Simulation summary

HSE06 hybrid DFT predicts that CdGa2SnAs4 in I-42m has a calculated Eg of 0.55 eV.

GGA-PBEsol gives YScAl2N4 in No. 12 (biaxially strained by +2.4% in the (010) plane) a min. optical phonon freq. at Γ (imag. as negative) of 161.7 cm⁻¹, a mean clamped-ion dielectric constant of 8.206 and a directionally averaged long-wavelength refractive index of 2.865.

HSE06 hybrid DFT gives ordered CdS0.5Te0.5 in No. 31 a calculated Eg of 1.26 eV.

r2SCAN meta-GGA gives Fe2Pd4CuPt in No. 65 a min. optical phonon freq. at Γ (imag. as negative) of 41.28 cm⁻¹.

optB88-vdW gives Au2ZnSiTe4 in No. 121 a min. optical phonon freq. at Γ (imag. as negative) of -30.52 cm⁻¹.

GGA-PBEsol gives NbTiMo2 in F-43m an electronic density of states near the Fermi level (within about 0.2 eV) of 1.044 states/eV per atom, an average Fermi velocity of 5.333 10⁵ m/s, a shear modulus (VRH average) of 59.12 GPa, a VRH Young's modulus of 162.1 GPa, a single-crystal elastic constant C11 of 326.6 GPa and a single-crystal elastic constant C12 of 151.5 GPa.

r2SCAN+D3(BJ) predicts that ZrTa3Si4Te4 in No. 107 has a volume of 21.2 A^3/atom.

r2SCAN+D3(BJ) predicts that WNbS4 in No. 187 (remark: without LO-TO splitting) has a maximum zone-center phonon frequency (no LO-TO splitting) of 423 cm⁻¹.

r2SCAN meta-GGA predicts that CoMo3 in No. 71 (+1% axial strain in the [001] direction) (remark: without LO-TO splitting) has a maximum zone-center phonon frequency (no LO-TO splitting) of 251 cm⁻¹.

Measurements on SrP2O6 (amorphous) find a density of 3.2 g/cm³. r2SCAN meta-GGA gives SrP2O6 in C2/m a calculated density of 4.098 g/cc, a mean nearest-neighbor separation of 1.718 angstrom, a cell length a of 8.433 angstrom, a b-axis lattice constant of 3.596 angstrom, a c of 7.101 angstrom and a lattice parameter β (conventional cell) of 112.4 °.

r2SCAN meta-GGA predicts that Mg4GeS5 in No. 79 has a volume of 18.2 A^3/atom.

GGA-PBEsol predicts that HfNi4Ga in No. 65 has a room-temperature resistivity of 15.9 micro-ohm cm.

DFT-LDA predicts that Zr2SSeTe2 in Imm2 (remark: without LO-TO splitting) has a maximum zone-center phonon frequency (no LO-TO splitting) of 276 cm⁻¹.

MACE-MPA-0 (machine-learned potential) predicts that CoIr5 in No. 123 has a min. optical phonon freq. at Γ (imag. as negative) of 79.22 cm⁻¹.

r2SCAN meta-GGA gives AgO in P42/mmc (remark: without LO-TO splitting) a maximum zone-center phonon frequency (no LO-TO splitting) of 467 cm⁻¹.

MACE-MPA-0 (machine-learned potential) predicts that Pb5S2Se2Te in R3m (remark: without LO-TO splitting) has a maximum zone-center phonon frequency (no LO-TO splitting) of 233 cm⁻¹.

r2SCAN meta-GGA gives NbSi2C3 in I-4m2 an electronic density of states near the Fermi level (within about 0.2 eV) of 0.483 states/eV per atom, an intraband plasma frequency ωp (isotropic average) of 3.261 eV, a Drude ħω_p (ab-plane component) of 3.703 eV, a Drude plasma frequency for light polarized along c of 2.117 eV, a direction-averaged ρλ of 15.64 10⁻¹⁶ Ω m² and a ρλ figure of merit for basal-plane transport of 12.37 10⁻¹⁶ Ω m².

HSE06 hybrid DFT predicts that Sc2Zr2FeRuCo2 in No. 107 has a volume of 15.8 A^3/atom.

HSE06 hybrid DFT gives Mg2CdZnTe4 in No. 115 (at a pressure of 1.5 GPa) a calculated Eg of 2.52 eV.

HSE06 hybrid DFT gives TaNbGe in No. 69 (+2% axial strain in the [001] direction) a volume of 16.9 A^3/atom.

r2SCAN meta-GGA predicts that FeIr3 in No. 123 (biaxially strained by +2.4% in the (110) plane) has a magnetic moment of 0.00 μB per atom.

GGA-PBEsol gives CdGaSbS in R3m (-1.6% biaxial strain in the (11-20) plane) a volume of 26.0 A^3/atom.

revTPSS predicts that YScZn6 in No. 123 has an electronic density of states near the Fermi level (within about 0.2 eV) of 0.302 states/eV per atom.

PBEsol+D3(BJ) gives SrMgZnAl2 in No. 119 (at the lattice parameters of SrMgZnGa2) a calculated Eg of 0.00 eV.

GGA-PBEsol gives HgCuSe2 in No. 156 an electronic density of states near the Fermi level (within about 0.2 eV) of 0.568 states/eV per atom, a shear modulus (VRH average) of 13.26 GPa, a VRH Young's modulus of 37.10 GPa, a single-crystal elastic constant C11 of 73.27 GPa, a single-crystal elastic constant C12 of 51.02 GPa and a single-crystal elastic constant C13 of 49.78 GPa.

As measured, MgSiO3 (enstatite, Pbca) has a band gap of 8.8 eV (300 K, normal-incidence specular reflectance). HSE06 hybrid DFT predicts that MgSiO3 in No. 72 has a calculated Eg of 6.14 eV.

r2SCAN meta-GGA gives CsRb2TlCl4 in No. 139 a harmonic average of the effective mass of holes over crystal directions of 0.759 mₑ and a frequency of the highest optical mode at Γ in the computed cell of 148.5 cm⁻¹.

r2SCAN meta-GGA predicts that Ba2TaNO3 in No. 63 (remark: doubtful: two programs disagree under PBEsol) has a min. optical phonon freq. at Γ (imag. as negative) of -59.62 cm⁻¹.

GGA-PBEsol gives Ge2STe in Cm (+0.5% biaxial strain in the (100) plane) a volume of 22.9 A^3/atom.

PET-OMAD-S (machine-learned potential) gives MgPb4S5 in Immm a K0 of 55 GPa.

GGA-PBEsol predicts that V2Cr3 in No. 139 (biaxially strained by +1% in the (110) plane) (remark: without LO-TO splitting) has a maximum zone-center phonon frequency (no LO-TO splitting) of 331 cm⁻¹.

r2SCAN meta-GGA predicts that SrIrRhO6 in P312 has a volume of 13.8 A^3/atom.